First-principles data

RPBE ΔSCF on r2SCAN+rVV10 geometries run on clean, distorted cubic TaN(100) surface, surface Ta atom (bonded to 5 N, and to C of the adsorbate; 0.6 Å below the adsorbate-free surface's top heavy atom; one of 2 alike) beside reacted CF2 (split into C (on N and Ta) and 2 × F (on Ta)), coverage 0.65 per nm² (remark: its lab check passed, but had no case like this; the thin slab distorts; the surface is metastable, as it has a lower form; the slab is probably too thin, so it may be 0.4 eV off; other products may be lower) finished: binding energy offset of the tantalum 4f7/2 photoemission peak from the substrate's own peak = -0.06 eV